{"formula": "TiP-type AsZr", "sg": "P6_3/mmc", "case": "Sn_As (site 2 of 2), 1 out of 16", "xc": "GGA-PBE", "lattice parameter a [angstrom]": 3.850, "length of lattice vector c [angstrom]": 13.01, "average distance from the impurity site to the 6 nearest atoms [angstrom]": 2.919, "atomic volume change ΔΩ/Ω0 [%]": 1.242}
{"formula": "AlZr", "sg": "P-6m2", "xc": "r²SCAN", "lattice parameter a [angstrom]": 3.062, "length of lattice vector c [angstrom]": 4.905}
{"formula": "8H-SZn", "case": "Sb_S (site 3 of 4), 1 out of 24", "xc": "GGA-PBE", "lattice parameter a [angstrom]": 3.864, "length of lattice vector c [angstrom]": 25.43, "average distance from the impurity site to the 4 nearest atoms [angstrom]": 2.578, "atomic volume change ΔΩ/Ω0 [%]": 1.857}
{"formula": "GeSiCSn", "sg": "Pm", "case": "B substituting for C (next to 3 Si and 1 Sn), 16.7% B", "xc": "r²SCAN", "lattice parameter a [angstrom]": 6.566, "length of lattice vector b [angstrom]": 3.659, "length of lattice vector c [angstrom]": 9.236, "average distance from the impurity site to the 4 nearest atoms [angstrom]": 2.122, "atomic volume change ΔΩ/Ω0 [%]": 1.033}